1. hydroxylated monoclinic HfO2(001) surface (7.6 bridging OH/nm²), Cl atom (in AlCl2; bonded to Al, and to Hf of the surface; accepting an H bond from O) of the adsorbed product of the step O-H* + AlCl3 → O-AlCl2* + HCl, θ = 0.95 nm⁻²: PBEsol ΔSCF on r2SCAN+rVV10 geometries (remark: not checked against measurements; the product may have lower forms) Cl 2p3/2 binding energy shift relative to Cl bonded to Al in gas-phase AlCl3 -2.64 eV